Task: estimate the PBE result for a (11-20)-oriented surface of InGaZnO4 (space group No. 160) (6.7 Å thick film).
Answer: mean nearest-neighbour distance 1.958 angstrom, film thickness (nucleus to nucleus) 5.277 angstrom and shortest interatomic contact 1.864 angstrom